Computed values

| Formula | Case | Functional | Remark | Energy relative to the wurtzite-type (B4) structure [meV per formula unit] |
|---|---|---|---|---|
| NaCl-type Zn$_{0.67}$Mg$_{0.33}$O with sodium substituting for 8.33% of the cations and charge-balancing vacancies at 4.17% of the oxygen positions | σ = 0, single SQS configuration, Zn$_{28}$Mg$_{16}$Na$_4$O$_{46}$ | r²SCAN+rVV10 | this method missed its lab check | -43.7 |
| GaN, layered hexagonal, buckling suppressed by constraint, cation-site dopants Mg (4.17%) and Ge (4.17%) | σ = 0, single SQS configuration, Ga$_{44}$Mg$_2$Ge$_2$N$_{48}$ | r2SCAN meta-GGA | not checked against measurements | 475.4 |
| (B, Y)-codoped AlN in the rocksalt structure (8.33% and 8.33% of cation sites, respectively) | σ = 0, single SQS configuration, Al$_{40}$B$_4$Y$_4$N$_{48}$ | HSE06 on r²SCAN+rVV10 geometries | the same calculation in r2SCAN+rVV10 missed its lab check | 330.2 |
| rock salt Zn0.67Mg0.33O with Sc on 12.5% of the cation sites and compensating vacancies on 6.25% of the cation sites | stress-free, one quasi-random Zn23Mg16Sc6O48 cell | r²SCAN+rVV10 | this method missed its lab check | -141.0 |
| rock salt GaN with Mg on 12.5% of the cation sites and Mo on 4.17% of the cation sites | stress-free, one quasi-random Ga40Mg6Mo2N48 cell | r²SCAN+rVV10 | this method missed its lab check | 625.8 |
| layered-hexagonal BeO with zero layer buckling imposed | at the equilibrium lattice parameters | RPA@r²SCAN on r²SCAN+rVV10 geometries | not checked against measurements | 291.5 |
| AlN, layered hexagonal, buckling suppressed by constraint, cation-site dopants Ga (12.5%) and Y (12.5%) | σ = 0, single SQS configuration, Al$_{36}$Ga$_6$Y$_6$N$_{48}$ | r2SCAN meta-GGA | not checked against measurements | 253.0 |